DFT results

Within r²SCAN, Fe2Zn (P-3m1) is found to have a bulk modulus of 145 GPa. Y6Sb3As2Se (C2/m) was studied in r²SCAN+rVV10, where its resistivity times mean free path along worst axis equals 43.7 ×10⁻¹⁶ Ω m². Within r²SCAN+U, Fr4Np3Si4O17 (C2/m) is found to have an other spins edge below the valence band top of 0.37 eV and an other spins edge above the conduction band bottom of 1.45 eV. CrNi12Ge3 (P4/mmm) was studied in r²SCAN, where its volume equals 11.0 Å³ per atom. Within r²SCAN, Ba6Rh2Au (C2/m) is found to have a states at the Fermi level per eV per atom of its element (Ba 5d) of 0.67, a states at the Fermi level per eV per atom of its element (Rh 4d) of 0.20 and a states at the Fermi level per eV per atom of its element (Au 5d) of 0.026. Within r²SCAN, TiPd12Bi3 (P4/mmm) is found to have a states at the Fermi level per eV per atom of its element (Ti 3d) of 1.20, a states at the Fermi level per eV per atom of its element (Pd 4d) of 0.50, a states at the Fermi level per eV per atom of its element (Bi 6s) of 0.054 and a states at the Fermi level per eV per atom of its element (Bi 6p) of 1.05. Ca6In2N (Fm-3m) was studied in r²SCAN, where its interband ε2 (3 eV) equals 9.3 and its interband ε2 (5 eV) equals 5.9. NaUO2F2 (P2_1/c) was studied in HSE06, where its theoretical least direct gap equals 3.93 eV. Ba2Ca2BiAsO (I4mm) was studied in r²SCAN+rVV10, where its hole mass (in the ab plane) equals 0.20 m_e and its hole mass (along c) equals 2.5 m_e. PtSO4 (platinum(II) sulfate) (Cc) was studied in r²SCAN+rVV10, where its nearest neighbours (S–O) equals 1.48 Å and its nearest neighbours (Pt–O) equals 2.00 Å. Ti4WC4N (R-3m) was studied in r²SCAN, where its mean interband ε2 from 800 to 2500 nm equals 29. Within r²SCAN, Zr2Co3Ni4 (Fmmm) is found to have a field gradient Vzz (Zr) of 3.73 ×10²¹ V/m², a field gradient's asymmetry (Zr) of 0.31, a quadrupole coupling size (Zr) of 15.9 MHz, a highest NQR line (Zr) of 4.67 MHz, a field gradient Vzz (Ni) of 2.52 ×10²¹ V/m² and a field gradient's asymmetry (Ni) of 0.54. Within r²SCAN+rVV10, C12H8O10P2W2 (P-1) is found to have an electrons per atom (filled shells, W 5d) of 5.2, a band centre from the valence band top (filled shells, W 5d) of -2.17 eV, an electrons per atom (filled shells, H 1s) of 0.7, a band centre from the valence band top (filled shells, H 1s) of -5.65 eV, an electrons per atom (filled shells, C 2p) of 2.4 and a band centre from the valence band top (filled shells, C 2p) of -5.65 eV. Hg2MnCl6 (C2/m) was studied in r²SCAN+U+rVV10 shifted to the HSE06 gap, where its refractive index at long wavelengths equals 1.97, its electronic permittivity equals 3.87, its refractive index at 589 nm equals 2.02, its birefringence at long wavelengths equals 0.067, its birefringence at 589 nm equals 0.072 and its Abbe number equals 24. MgRuO4 (Pnc2) was studied in r²SCAN, where its mean Bader basin volume (Mg) equals 4.6 Å³, its mean Bader basin volume (Ru) equals 9.3 Å³ and its mean Bader basin volume (O) equals 12.3 Å³. Within r²SCAN, GdMg2 (Fd-3m) is found to have a plasma frequency of 2.52 eV, a rms Fermi velocity of 3.02 ×10⁵ m/s and a resistivity times mean free path of 24.9 ×10⁻¹⁶ Ω m².